Relaxed structures from a DFT study of S on Si's site next to Te on Si's site in Si (Fd-3m)

They can include metastable forms and reference structures, such as a clean host or a free molecule. Learned potentials proposed many of the starting structures, and made any amorphous part.

A periodic cell (SSi254Te), relaxed in r2SCAN:
256
Lattice="-10.8885 10.8885 10.8885 10.8885 -10.8885 10.8885 10.8885 10.8885 -10.8885" pbc="T T T"
Te 12.207 9.486 -6.763
Si 9.504 12.266 -6.811
Si 8.141 8.161 -5.439
Si 13.707 8.005 -5.283
Si 10.727 10.986 -5.283
Si 6.791 6.798 -4.075
Si 6.797 12.255 -4.079
Si 4.08 14.977 -4.08
Si 12.222 6.739 -4.017
Si 9.461 9.5 -4.017
Si 16.339 2.718 -2.718
Si 8.164 5.442 -2.72
Si 13.621 5.408 -2.685
Si 5.437 8.171 -2.719
Si 10.883 8.161 -2.698
Si 2.719 10.891 -2.721
Si 8.129 10.899 -2.685
Si 5.44 13.618 -2.718
Si 2.723 16.342 -2.719
Si 14.974 1.358 -1.36
Si 6.803 4.082 -1.359
Si 4.079 6.811 -1.363
Si 1.359 9.528 -1.36
Si 4.08 12.252 -1.36
Si 12.25 4.061 -1.339
Si 9.519 6.798 -1.347
Si 6.782 9.528 -1.339
Si 2.734 2.787 -0.064
Si 0.023 -0.013 0.014
Si 10.89 -0.003 0.002
Si 16.334 -0.002 0
Si 8.176 2.726 -0.004
Si 13.616 2.709 0.014
Si 0.003 5.444 0
Si 10.893 5.441 0.006
Si 5.447 5.455 -0.004
Si 2.719 8.169 0.002
Si 8.163 8.171 0.006
Si 5.43 10.894 0.014
Si 2.72 13.612 0
Si 1.348 1.466 1.257
Si 1.366 17.671 1.345
Si 9.528 -1.362 1.362
Si 6.815 1.368 1.354
Si 12.249 1.355 1.367
Si 17.691 1.363 1.359
Si -1.342 4.069 1.366
Si 4.09 4.094 1.354
Si 9.532 4.085 1.365
Si 14.974 4.082 1.364
Si 1.359 6.806 1.362
Si 6.806 6.811 1.365
Si 12.252 6.806 1.365
Si -1.359 9.526 1.362
Si 4.077 9.528 1.367
Si 9.527 9.531 1.365
Si 1.36 12.247 1.358
Si 6.804 12.252 1.364
Si 4.085 14.97 1.359
S 3.167 0.445 2.277
Si -0.162 18.894 2.625
Si 5.43 -2.698 2.735
Si 10.888 -2.721 2.724
Si 8.168 0.002 2.721
Si 13.612 -0.001 2.723
Si 19.044 -0.001 2.724
Si 0.023 2.708 2.735
Si 10.89 2.721 2.725
Si 16.334 2.722 2.724
Si 5.508 2.787 2.71
Si -2.713 5.441 2.721
Si 2.723 5.447 2.721
Si 13.612 5.444 2.725
Si 8.192 5.471 2.72
Si 0 8.167 2.724
Si 5.442 8.169 2.725
Si 10.897 8.176 2.723
Si 2.721 10.891 2.723
Si 8.165 10.891 2.725
Si -0.003 13.606 2.717
Si 5.444 13.612 2.724
Si 2.72 16.323 2.724
Si 9.529 -4.084 4.084
Si 6.814 -1.366 4.089
Si 12.248 -1.357 4.079
Si 17.681 -1.361 4.083
Si 9.528 1.36 4.085
Si 14.969 1.364 4.083
Si 4.187 1.466 4.096
Si 1.355 4.092 4.089
Si 6.843 4.122 4.085
Si 12.25 4.083 4.085
Si -1.363 6.807 4.084
Si 4.082 6.806 4.085
Si 9.542 6.821 4.087
Si -4.084 9.526 4.083
Si 1.365 9.526 4.079
Si 6.804 9.528 4.085
Si -1.361 12.246 4.08
Si 4.086 12.247 4.083
Si 1.361 14.96 4.083
Si -1.428 17.628 4.111
Si 4.099 17.671 4.078
Si 10.887 -5.446 5.444
Si 8.174 -2.725 5.448
Si 13.609 -2.713 5.435
Si 5.43 -0.013 5.421
Si 10.888 -0.001 5.444
Si 16.327 0.006 5.447
Si -2.734 2.735 5.449
Si 2.709 2.708 5.421
Si 8.166 2.723 5.441
Si 13.611 2.725 5.448
Si 5.444 5.444 5.441
Si 10.889 5.443 5.445
Si -0.004 5.452 5.448
Si -2.724 8.166 5.444
Si 2.72 8.167 5.444
Si 8.164 8.167 5.445
Si 0.009 10.888 5.435
Si 5.446 10.889 5.448
Si -2.726 13.605 5.44
Si 2.727 13.606 5.447
Si -0.006 16.309 5.45
Si 9.528 -6.809 6.807
Si 6.809 -4.084 6.806
Si 12.245 -4.067 6.79
Si 4.099 -1.355 6.829
Si 9.529 -1.362 6.807
Si 14.967 -1.358 6.805
Si 1.366 1.377 6.829
Si 6.79 1.356 6.786
Si 12.248 1.36 6.803
Si -1.362 4.087 6.806
Si 4.078 4.069 6.786
Si 9.525 4.08 6.804
Si -4.088 6.807 6.807
Si 1.36 6.807 6.807
Si 6.801 6.804 6.804
Si 12.248 6.804 6.804
Si -6.807 9.526 6.805
Si -1.346 9.524 6.79
Si 4.082 9.526 6.803
Si 9.526 9.527 6.804
Si -4.082 12.246 6.8
Si 1.364 12.246 6.805
Si 6.81 12.247 6.809
Si -1.369 14.958 6.813
Si 4.088 14.964 6.809
Si 13.613 -5.418 8.14
Si -2.696 10.891 8.14
Si 10.892 -8.166 8.167
Si 8.17 -5.447 8.169
Si 5.457 -2.726 8.178
Si 10.887 -2.721 8.168
Si 2.72 -0.001 8.176
Si 8.163 0.001 8.157
Si -0.005 2.735 8.178
Si 5.438 2.716 8.152
Si 10.888 2.72 8.162
Si -2.725 5.449 8.169
Si 2.723 5.441 8.157
Si 8.163 5.442 8.162
Si -5.445 8.17 8.167
Si 0 8.166 8.168
Si 5.441 8.166 8.162
Si 10.885 8.163 8.159
Si -8.165 10.89 8.164
Si 2.724 10.886 8.167
Si 8.175 10.89 8.17
Si -5.441 13.615 8.156
Si 0.004 13.605 8.17
Si 9.547 -9.532 9.542
Si 6.813 -6.81 9.533
Si 12.247 -6.767 9.489
Si 4.088 -4.087 9.535
Si 9.528 -4.085 9.531
Si 1.361 -1.361 9.54
Si 6.814 -1.359 9.534
Si -1.365 1.367 9.535
Si 4.085 1.363 9.529
Si 9.524 1.359 9.522
Si -4.089 4.092 9.533
Si 1.363 4.093 9.534
Si 6.799 4.078 9.519
Si 12.251 4.077 9.518
Si -6.811 6.826 9.542
Si -1.363 6.807 9.531
Si 4.08 6.802 9.522
Si 9.526 6.805 9.524
Si -4.045 9.526 9.489
Si 1.361 9.526 9.528
Si 6.799 9.53 9.518
Si 12.243 9.522 9.519
Si -1.356 12.246 9.526
Si -6.799 12.257 9.517
Si -5.38 10.901 10.824
Si 8.18 -8.172 10.895
Si 5.451 -5.448 10.893
Si 2.727 -2.724 10.894
Si 8.17 -2.722 10.891
Si -0.003 0.006 10.894
Si 5.444 -0.002 10.887
Si 10.885 0.001 10.886
Si -2.727 2.729 10.893
Si 2.72 2.722 10.887
Si 8.162 2.718 10.882
Si -0.001 5.449 10.891
Si 5.44 5.44 10.882
Si 10.884 5.433 10.876
Si -5.451 5.459 10.895
Si -8.18 8.19 10.903
Si -2.723 8.17 10.888
Si 2.722 8.163 10.886
Si 8.154 8.162 10.876
Si -6.701 9.516 12.145
Si 6.804 1.358 12.247
Si 4.08 4.082 12.247
Si 9.523 4.076 12.244
Si 6.797 6.802 12.244
Si 4.08 9.528 12.247
Si 9.504 9.533 12.233
Si 6.81 -4.086 12.252
Si 4.086 -1.361 12.252
Si 1.36 1.364 12.252
Si -1.365 4.089 12.252
Si -4.098 6.826 12.255
Si 1.359 6.808 12.25
Si 5.446 -2.725 13.61
Si 2.721 -0.001 13.609
Si 8.165 -0.002 13.608
Si -0.004 2.725 13.61
Si 5.43 2.709 13.605
Si 2.719 5.444 13.608
Si 8.129 5.408 13.6
Si -2.726 5.454 13.61
Si 5.439 8.164 13.605
Si 6.799 -6.796 14.97
Si 4.082 -4.08 14.973
Si 1.365 -1.357 14.973
Si -1.359 1.361 14.973
Si 4.077 1.355 14.972
Si -4.074 4.077 14.97
Si 1.359 4.083 14.971
Si 6.782 4.061 14.971
Si 4.079 6.806 14.969
Si 5.441 -5.44 16.333
Si 2.72 -2.721 16.333
Si 0 -0.001 16.333
Si 5.442 -0.003 16.33
Si -2.718 2.72 16.333
Si 2.719 2.721 16.33
Si -5.432 5.433 16.337
Si 5.437 5.441 16.328
Si 1.359 1.36 17.693
Si 4.079 4.085 17.689
